DFT results

1. Si dangling bond (backed by two O and one Si) with B in place of the Si near the interface of SiO2 on Si(110), 1.4 Å into the a-SiO₂ from interface 1: HISS (remark: one site in one model; not checked against measurements) passivation reaction energy (negative if exothermic) exchanging atoms with α-rhombohedral B and Si (Fermi level at mid-gap of Si) -0.95 eV